Simulation summary

Sc2Si (P-3m1, #164) by MACE-MPA-0 (machine-learned potential) (remark: doubtful: it includes the strain energy of another functional's geometry) -> E_form -0.18 eV/atom
S3Se3SnZr2 (P3m1, #156) by HSE06+D3(BJ) -> E_form -1.31 eV/atom
Fe6InSi (P4/mmm, #123) by GGA-PBEsol -> E_form -0.08 eV/atom
GaN3Sc2 (C2/m, #12) by r2SCAN+D3(BJ)-ATM -> E_form -1.54 eV/atom
HfY4Zn6Zr (C2/m, #12) by MACE-MPA-0 (machine-learned potential) -> E_form -0.28 eV/atom
Al2B2MgO7 (R32, #155) by r²SCAN -> E_form -2.98 eV/atom
Ba3CaFe2Se9 (P3m1, #156) by rMS-RPBEl (remark: not the ground state; doubtful: it includes the strain energy of another functional's geometry) -> E_form -0.95 eV/atom
IrPd (P-6m2, #187) by HSE (remark: doubtful: it includes the strain energy of another functional's geometry) -> E_form 0.23 eV/atom